LuTaN2 (P63/mmc); HISS (remark: doubtful); computed band gap 0.3 eV
Nb3P4V (P3m1); WC; formation energy -0.8 eV per atom
AgGaSnY (Pmmm), fixed MgYGaSn cell; r2SCAN+rVV10; density of states within about 0.2 eV of the Fermi level 0.360 states/eV per atom; mean Fermi velocity 7.967 10⁵ m/s
Ca2O2Cl3 (C2/m), -3% uniaxial strain along [100]; PBEsol; volume 21 Å³ per atom